DFT results

methylated a-SiO₂ (SiOCH model) with 2.8 Si-CH₃ and 1.4 OH per nm², TiI4 adsorbed, 1.45 nm² periodic slab, gas held at 10 Pa by transition-state theory on rev-vdW-DF2//r2SCAN+rVV10 (remark: not checked against measurements; one patch of a glass that a learned potential made; the slab may have a lower form) => log10 θ_mol,eq (fractional, non-reactive) at 250 °C -9.2